First-principles data

PBEsol gives CoZnSi [P21/m, #11] (on the lattice of CoAlSi) a density of states within about 0.2 eV of the Fermi level of 0.446 states/eV per atom, a Drude plasma energy (mean over directions) of 3.789 eV and a resistivity times mean free path, ρλ (mean over directions) of 14.94 10⁻¹⁶ Ω m².
PBEsol predicts that ZrCu2Hg [Fm-3m, #225] has a density of states within about 0.2 eV of the Fermi level of 0.335 states/eV per atom and a mean Fermi velocity of 5.609 10⁵ m/s.
r2SCAN predicts that VNb2TaC4 [Pmm2, #25] (on the lattice of TiNb2TaC4) has a density of states within about 0.2 eV of the Fermi level of 0.425 states/eV per atom.
PBEsol predicts that MgSi2 [R-3m, #166] has a density of states within about 0.2 eV of the Fermi level of 0.273 states/eV per atom, a mean Fermi velocity of 7.887 10⁵ m/s, a shear modulus (Hill average) of 38.17 GPa, a Young's modulus (Hill average) of 96.32 GPa, an elastic constant C11 of 143.1 GPa and an elastic constant C12 of 45.94 GPa.
v2-sregTM gives CaCu4In [F-43m, #216] (+1.5% uniaxial strain along [001], other dimensions held) a density of states within about 0.2 eV of the Fermi level of 0.472 states/eV per atom.
revTPSS gives ScRuRh2B [P4/mmm, #123] a density of states within about 0.2 eV of the Fermi level of 0.495 states/eV per atom.
vdW-DF predicts that LaIr2Ga2 [I4/mmm, #139] has a density of states within about 0.2 eV of the Fermi level of 0.504 states/eV per atom.
OFR2 gives Hf8CN [Fm-3m] (on the lattice of Ti8CN) a density of states within about 0.2 eV of the Fermi level of 0.716 states/eV per atom.